## Cu2Mo3Se4 in P-1
r2SCAN meta-GGA results
bulk modulus: 52 GPa

## Er4Pb2C in I4/mmm
r2SCAN meta-GGA results
bulk modulus: 73 GPa